First-principles data

formula, space group, case, theory, result
IrPtGe2, "Pmn2_1, No. 31", at 3 GPa, r2SCAN meta-GGA, density of states within about 0.2 eV of the Fermi energy 0.135 states/eV per atom
CdO, -, atomically thin sheet, PBE+D3(BJ), density of states within about 0.2 eV of the Fermi energy 0.080 states/eV per atom
Co2Si, "I4/mmm, No. 139", lattice parameters set to Pt2Si values, DFT (PBE), density of states within about 0.2 eV of the Fermi energy 1.820 states/eV per atom; average Fermi velocity 2.181 10⁵ m/s; spin polarization near the Fermi level -71.77 %; largest local magnetic moment (spin contribution) 0.802 μ_B; isotropically averaged Drude plasma energy 4.686 eV; unscreened plasma energy in the basal plane 4.646 eV
Si4GeSn3, R3m, -0.8% biaxial strain in the (0001) plane, r2SCAN meta-GGA, density of states within about 0.2 eV of the Fermi energy 0.152 states/eV per atom